Q: What does rev-vdW-DF2 give for CH$_3$OH(ads) → CH$_2$OH(ads) + H(ads) on Rh(111) at a CH$_2$CHCH$_2$ precoverage of 3.0 nm⁻² (1.01 nm² surface supercell) (remark: this method missed its lab check on clean surfaces' barriers; it binds differently on the clean surface)?
A: The E$_{TS}$(covered) − E$_{TS}$(clean), both relative to the gas phase is 0.20 eV.

Q: What does r2SCAN+rVV10 give for interstitial P in zinc-blende InSb (F-43m)?
A: The closest phosphorus–indium distance, charge state +1 is 2.47 Å.

Q: What does r2SCAN ΔSCF on r2SCAN+rVV10 geometries give for an F atom (bonded to C; one of 7 alike) of intact adsorbed octafluorocyclobutane on bare α-Al2O3(0001) (coverage 0.73 per nm²) (remark: not checked against measurements)?
A: The F 1s binding-energy shift excluding final-state relaxation, relative to F bound to C in gaseous C$_4$F$_8$ is 0.64 eV.

Task: estimate the PW6B95-D3(BJ)//ωB97X-D3(BJ) result for the reactant complex of the gas-phase reaction CoCp(CO) + Si(OH)(CH3)(OSiH3)2 → CoH(OSi(CH3)(OSiH3)2)Cp(CO) (triplet; second reactant: a molecular model of a silanol beside a methyl; surface modeled: a low-k organosilicate) (remark: not checked against measurements).
Answer: H(298 K) − ΣH(free reactants, 298 K) -45.0 kJ mol⁻¹

Task: estimate the r2SCAN result for a Ga atom (bonded to 4 O; 2.98 Å from the defect) at an O vacancy (charge +2; the missing O was bonded to 1 In, 1 Ga and 1 Zn; nearest metals Zn at 2.1 Å, In at 2.5 Å, Ga at 3.0 Å, Ga at 3.1 Å and Ga at 3.5 Å) in InGaZnO$_4$ (amorphous, quench rate = 270 K/ps) (remark: such values missed their lab check; a learned potential made the glass).
Answer: C_Q(⁷¹Ga) 15.2 MHz and asymmetry parameter η of the electric field gradient tensor 0.86

Task: estimate the r2SCAN-D4/SMD//B3LYP-D4 result for H$_3$PO$_4$-assisted hydrolysis of the Si–O bond in the SiO$_2$ cluster model Si(OSiH$_3$)$_2$F-OSiH$_3$ in aqueous solution (3 extra explicit H2O, [etchant] = 1 M, associative pathway) (remark: this method missed its lab check).
Answer: activation free energy at 25 °C (largest rise from the reactants or any earlier minimum) 59.4 kJ mol⁻¹ and lg(k/s⁻¹) per bond from Eyring theory at 25 °C and c(etchant) = 1 mol/L 2.4

Q: What does r2SCAN+rVV10 give for an isolated slab with 8 metal-atom layers built from bulk ferroelectric Pca21 Hf$_{0.5}$Zr$_{0.5}$O$_2$ in the (011) orientation (polarization along the c axis, alternating Hf/Zr layers, coverage of 3 H$_2$O per 37 Å² on each surface) (remark: not checked against measurements)?
A: The bulk energy difference ΔE, parent phase minus monoclinic (P21/c) phase is 38.7 meV per cation.

Task: estimate the HSE06 ΔSCF on r2SCAN geometries result for an O atom (of a hydroxyl; neighbours Zn at 1.94 Å (which has 4 O), In at 2.13 Å (6 O), In at 2.31 Å (5 O); H at 1.046 Å; 1.05 Å from the defect) at interstitial H (charge +1; as a hydroxyl; nearest metals Zn at 2.3 Å, Zn at 2.4 Å, In at 2.6 Å, In at 2.6 Å and In at 2.8 Å) in amorphous oxide with a metal composition of In:Ga:Zn = 3:1:2 (remark: a learned potential made the glass; without the cell's charged background, about 0.2 eV higher per unit of positive charge).
Answer: oxygen 1s core-level binding energy minus its mean value in the film without defects 1.22 eV

Q: What does PBEsol on r2SCAN geometries give for Cd_Hf at the (0001) I2 stacking fault in hafnium (Hf) (P6$_3$/mmc, No. 194) (remark: not checked against measurements)?
A: The ΔE$_{seg}$ (site adjacent to the fault plane, nearest position, negative = segregation favored) is -0.296 eV.

Q: What does RPBE on rescaled r2SCAN geometries give for a substrate-free layer, 0.78 nm thick, parallel to the (110) plane of trimolybdenum silicide (Mo$_3$Si) (Pm-3n, No. 223) (conduction along [001] at 300 K, 9 layers of atoms, each face ending in silicon) (remark: not checked against measurements)?
A: The width-normalized ballistic conductance at ΔE$_F$ = -0.2 eV is 4.06 G₀/nm, the width-normalized ballistic conductance at ΔE$_F$ = -0.1 eV is 5.03 G₀/nm, the width-normalized ballistic conductance at ΔE$_F$ = +0.1 eV is 5.43 G₀/nm and the width-normalized ballistic conductance at ΔE$_F$ = +0.2 eV is 6.21 G₀/nm.

Q: What does transition-state theory with Eckart tunneling on ωB97M-V//ωB97X-D3(BJ) give for the gas-phase ligand exchange IrCl3 + Si2H6 → IrHCl2 + SiH3SiH2Cl (remark: not checked against measurements; in ωB97M-V at 300 °C it's limited by collisions, so only an upper bound; overstated, as the saddle lies below the reactants; strong spin-orbit coupling is left out)?
A: The decadic logarithm of the fraction of reactive collisions in the infinite-pressure limit at 100 °C is 0.0, the decadic logarithm of the fraction of reactive collisions in the infinite-pressure limit at 200 °C is 0.0, the decadic logarithm of the fraction of reactive collisions in the infinite-pressure limit at 300 °C is 0.0 and the decadic logarithm of the fraction of reactive collisions in the infinite-pressure limit at 400 °C is -0.1.

Task: estimate the r2SCAN result for InGaZnO4 (R3m) with La on 25% of the Zn sites (3.1×10²¹ cm⁻³) (crystal with Ga and Zn in separate layers, periodic array of neutral dopants, at the undoped r2SCAN lattice, no spin-orbit coupling) (remark: the same calculation in HSE06 missed its lab check).
Answer: m*$_{opt}$ ∥ c (undoped host, rigid bands, same n) 1.01 m_e and basal-plane (⊥ c) electron conductivity mass of the pristine host under equivalent rigid-band n-type doping 0.561 m_e